DFT results

- (In, Ta)-codoped t-HfO$_{2}$ (P42/nmc) with dopants on 3.12% and 3.12% of cation sites, respectively, fully relaxed Hf$_{30}$InTaO$_{64}$ supercell, one special quasi-random structure: r²SCAN (remark: the same calculation in r2SCAN+rVV10 missed its lab check; the tetragonal cell is distorted, and is tetragonal only on average; the cell is held, and may deform if free; linear only in small fields; functionals disagree widely) mean static permittivity (at fixed strain) 33.6, lowest principal static permittivity (at fixed strain) 18.8, middle principal static permittivity (at fixed strain) 32.1, highest principal static permittivity (at fixed strain) 49.9
- polar orthorhombic (Pca21) ZrO2 with Fe on 18.8% of the cation sites and compensating vacancies on 4.69% of the O sites, stress-free, one quasi-random Zr26Fe6O61 cell: HSE mean static permittivity (at fixed strain) 27.5, static permittivity along the long axis a (at fixed strain) 21.3, static permittivity along b (at fixed strain) 27.2, static permittivity along the polar axis c (at fixed strain) 33.9
- TiO$_{2}$ in the anatase structure with 1 interstitial Be accompanying 1 Be-for-Ti substitution per 16 formula units, lowest-energy configuration found, relaxed to zero stress, space group P1, parent anatase axes with a ≤ b, single domain at 0 K and constant strain: GGA-PBEsol (remark: the same calculation in r2SCAN+rVV10 missed its lab check; the cell is polar, so this may be a frozen ferroelectric's response) mean static permittivity 41.7, static permittivity along a 42.0, static permittivity along b 58.4, static permittivity along c 24.9
- Ce-doped polar orthorhombic HfO$_{2}$ (Pca2₁) with Ce on 9.38% of cation sites, fully relaxed Hf$_{29}$Ce$_{3}$O$_{64}$ supercell, one special quasi-random structure: LDA mean static permittivity (at fixed strain) 23.2, static permittivity along the long axis a (at fixed strain) 20.5, static permittivity along b (at fixed strain) 25.1, static permittivity along the polar axis c (at fixed strain) 23.9
- P21/c HfO$_{2}$ with 3.12% of the cations replaced by Mn, charge-balanced by O vacancies at 1.56% site concentration, fully relaxed Hf$_{31}$MnO$_{63}$ supercell, one special quasi-random structure: r²SCAN+rVV10 mean static permittivity (at fixed strain) 17.1, lowest principal static permittivity (at fixed strain) 14.3, middle principal static permittivity (at fixed strain) 17.9, highest principal static permittivity (at fixed strain) 19.1
- monoclinic (P21/c) ZrO2 with Ga on 3.12% of the cation sites and Ta on 3.12% of the cation sites, stress-free, one quasi-random Zr30GaTaO64 cell: r²SCAN+rVV10 mean static permittivity (at fixed strain) 20.1, lowest principal static permittivity (at fixed strain) 16.4, middle principal static permittivity (at fixed strain) 21.1, highest principal static permittivity (at fixed strain) 22.7
- P21/c Hf$_{0.5}$Zr$_{0.5}$O$_{2}$ with 3.12% of the cations replaced by Ca, charge-balanced by O vacancies at 1.56% site concentration, on a (001) polar-phase template at 0% epitaxial strain, in its own energetically favored orientation, one Zr$_{16}$Hf$_{15}$CaO$_{63}$ quasirandom configuration: GGA-PBEsol (remark: not checked against measurements) mean static permittivity (at fixed strain) 19.2, static permittivity normal to the film (at fixed strain, with its long axis along the film's normal and its twofold axis in the film's plane) 16.2, mean optical permittivity 5.08, lowest principal static permittivity (at fixed strain) 15.9, middle principal static permittivity (at fixed strain) 20.7, highest principal static permittivity (at fixed strain) 21.2
- monoclinic (P21/c) ZrO2 with Al on 6.25% of the cation sites, Si on 3.12% of the cation sites and compensating vacancies on 1.56% of the O sites, stress-free, one quasi-random Zr29Al2SiO63 cell: HSE mean static permittivity (at fixed strain) 18.5, lowest principal static permittivity (at fixed strain) 16.3, middle principal static permittivity (at fixed strain) 18.4, highest principal static permittivity (at fixed strain) 20.8
- rutile TiO2 with 1 Mg for Ti and 1 O vacancy in 8 formula units, lowest arrangement found, (110) film clamped to the lattice of IrO2, space group P1, the ideal rutile cell's axes a ≤ b, single domain at 0 K and fixed strain: LDA (remark: the same calculation in r2SCAN+rVV10 missed its lab check; functionals disagree on whether it's polar; for one orientation of the dopants; the cell is polar, so this may be a frozen ferroelectric's response; undoped rutile TiO2 comes out much too soft) mean static permittivity 70.3, static permittivity normal to the film 62.5, static permittivity along a 63.5, static permittivity along b 65.2, static permittivity along c 82.1
- polar orthorhombic (Pca21) HfO2 with Mg on 3.12% of the cation sites and compensating vacancies on 1.56% of the O sites, (111) film at +3% biaxial strain, one quasi-random Hf31MgO63 cell: LDA (remark: not checked against measurements) mean static permittivity (at fixed strain) 26.0, static permittivity normal to the film (at fixed strain) 25.4, mean optical permittivity 5.07, static permittivity along the long axis a (at fixed strain) 21.0, static permittivity along b (at fixed strain) 29.2, static permittivity along the polar axis c (at fixed strain) 27.7
- monoclinic (P21/c) HfO2 with Si on 6.25% of the cation sites, stress-free, one quasi-random Hf30Si2O64 cell: HSE mean static permittivity (at fixed strain) 16.7, lowest principal static permittivity (at fixed strain) 14.4, middle principal static permittivity (at fixed strain) 16.9, highest principal static permittivity (at fixed strain) 18.9
- t-Hf$_{0.5}$Zr$_{0.5}$O$_{2}$ (space group P42/nmc) co-doped with 3.12% Al and 3.12% Sc on cation sites plus 1.56% compensating V_O per O site, fully relaxed Hf$_{15}$Zr$_{15}$AlScO$_{63}$ supercell, one special quasi-random structure: LDA (remark: the same calculation in r2SCAN+rVV10 missed its lab check; the tetragonal cell is distorted, and is tetragonal only on average) mean static permittivity (at fixed strain) 38.2, lowest principal static permittivity (at fixed strain) 21.7, middle principal static permittivity (at fixed strain) 38.1, highest principal static permittivity (at fixed strain) 54.7
- layer-doped Pca21 HfO$_{2}$ (Y cation fraction 12.5%, adjacent cation planes parallel to the ab plane filled in succession, charge compensated by vacancies on 3.12% of the O sublattice), Hf$_{28}$Y$_{4}$O$_{62}$ cell at its equilibrium lattice parameters: LDA (remark: a more distorted form of the stress-free polar phase is lower) mean static permittivity (at fixed strain) 21.4, static permittivity along the long axis a (at fixed strain) 18.9, static permittivity along b (at fixed strain) 22.4, static permittivity along the polar axis c (at fixed strain) 22.9
- V,N-codoped t-Hf$_{0.5}$Zr$_{0.5}$O$_{2}$ (P42/nmc) with 12.5% V on the cation sublattice and 6.25% N on the anion sublattice, fully relaxed Hf$_{14}$Zr$_{14}$V$_{4}$O$_{60}$N$_{4}$ supercell, one special quasi-random structure: HSE (remark: the same calculation in r2SCAN+rVV10 missed its lab check; the tetragonal cell is distorted, and is tetragonal only on average) mean static permittivity (at fixed strain) 36.4, lowest principal static permittivity (at fixed strain) 20.5, middle principal static permittivity (at fixed strain) 40.1, highest principal static permittivity (at fixed strain) 48.7
- tetragonal (P42/nmc) ZrO2 with Sc on 3.12% of the cation sites and Ta on 3.12% of the cation sites, stress-free, one quasi-random Zr30ScTaO64 cell: r²SCAN+rVV10 (remark: this method missed its lab check; functionals disagree widely) mean static permittivity (at fixed strain) 61.8, lowest principal static permittivity (at fixed strain) 18.8, middle principal static permittivity (at fixed strain) 79.1, highest principal static permittivity (at fixed strain) 87.4
- Y,F-codoped t-HfO$_{2}$ (P42/nmc) with 6.25% Y on the cation sublattice and 3.12% F on the anion sublattice, fully relaxed Hf$_{30}$Y$_{2}$O$_{62}$F$_{2}$ supercell, one special quasi-random structure: GGA-PBEsol (remark: the same calculation in r2SCAN+rVV10 missed its lab check; the tetragonal cell is distorted, and is tetragonal only on average; the cell is held, and may deform if free) mean static permittivity (at fixed strain) 33.5, lowest principal static permittivity (at fixed strain) 21.0, middle principal static permittivity (at fixed strain) 36.0, highest principal static permittivity (at fixed strain) 43.6
- anatase TiO$_{2}$ co-doped with 1 La and 1 V on Ti sites per 8 formula units, minimum-energy arrangement among those tried, cell and ions relaxed to zero stress, Cm, a ≤ b along the undistorted anatase axes, single-domain state, fixed cell, 0 K: r²SCAN+rVV10 with PBEsol's Born charges and ε∞ (remark: this method missed its lab check; a very soft mode makes the permittivity uncertain along one axis; functionals disagree over twofold along one direction; functionals give different space groups; the cell is polar, so this may be a frozen ferroelectric's response) mean static permittivity 57.3, static permittivity along a 32.4, static permittivity along b 117, static permittivity along c 22.8
- tetragonal (P42/nmc) phase of Hf$_{0.5}$Zr$_{0.5}$O$_{2}$ doped with Be on 3.12% of cation sites, with 1.56% of the O sites vacant for charge compensation, on a (111) polar-phase template at -2% epitaxial strain, in its own energetically favored orientation, one Zr$_{16}$Hf$_{15}$BeO$_{63}$ quasirandom configuration: r²SCAN+rVV10 (remark: this method missed its lab check; the tetragonal cell is distorted, and is tetragonal only on average) mean static permittivity (at fixed strain) 32.2, static permittivity normal to the film (at fixed strain, with its fourfold axis at about 55° to the film's normal) 29.1, lowest principal static permittivity (at fixed strain) 17.9, middle principal static permittivity (at fixed strain) 32.8, highest principal static permittivity (at fixed strain) 45.8
- Cr-doped polar orthorhombic ZrO$_{2}$ (Pca2₁) with Cr on 6.25% of cation sites and charge-compensating vacancies on 1.56% of O sites, fully relaxed Zr$_{30}$Cr$_{2}$O$_{63}$ supercell, one special quasi-random structure: r²SCAN mean static permittivity (at fixed strain) 25.1, static permittivity along the long axis a (at fixed strain) 21.2, static permittivity along b (at fixed strain) 26.7, static permittivity along the polar axis c (at fixed strain) 27.5
- orthorhombic Pca2₁ HfO$_{2}$, (001) film, +3% epitaxial strain: LDA (remark: not checked against measurements) mean static permittivity (at fixed strain) 24.6, static permittivity normal to the film (at fixed strain) 23.7, mean optical permittivity 5.15, static permittivity along the long axis a (at fixed strain) 21.1, static permittivity along b (at fixed strain) 29.1, static permittivity along the polar axis c (at fixed strain) 23.7
- vacancy-compensated monoclinic P21/c HfO$_{2}$ (6.25 cation% Al, 1.56% of O sites vacant) with the dopants in successively filled adjacent cation layers perpendicular to [010] of the polar phase, Hf$_{30}$Al$_{2}$O$_{63}$ cell at its equilibrium lattice parameters: r²SCAN+rVV10 mean static permittivity (at fixed strain) 17.5, lowest principal static permittivity (at fixed strain) 15.3, middle principal static permittivity (at fixed strain) 17.9, highest principal static permittivity (at fixed strain) 19.3
- tetragonal P42/nmc HfO$_{2}$ with Zr substituting 25% of the cations, fully relaxed Hf$_{24}$Zr$_{8}$O$_{64}$ supercell, one special quasi-random structure: HSE (remark: the same calculation in r2SCAN+rVV10 missed its lab check; functionals disagree widely) mean static permittivity (at fixed strain) 71.1, lowest principal static permittivity (at fixed strain) 17.5, middle principal static permittivity (at fixed strain) 97.4, highest principal static permittivity (at fixed strain) 98.3
- polar orthorhombic (Pca21) ZrO2 with La on 6.25% of the cation sites, Al on 6.25% of the cation sites and compensating vacancies on 3.12% of the O sites, stress-free, one quasi-random Zr28La2Al2O62 cell: HSE (remark: the polar phase is strongly distorted; linear only in small fields) mean static permittivity (at fixed strain) 34.4, static permittivity along the long axis a (at fixed strain) 21.9, static permittivity along b (at fixed strain) 31.1, static permittivity along the polar axis c (at fixed strain) 50.4
- perovskite-phase BaTiO$_{3}$, film with -3% equibiaxial strain in the (001) plane, P4mm symmetry, axes a$_{pc}$ ≤ b$_{pc}$, monodomain, cell fully clamped, 0 K: GGA-PBEsol (remark: the same calculation in r2SCAN+rVV10 missed its lab check; the cell is polar, so this may be a frozen ferroelectric's response) mean static permittivity 67.0, static permittivity normal to the film 20.7, static permittivity along a 90.2, static permittivity along b 90.2, static permittivity along c 20.7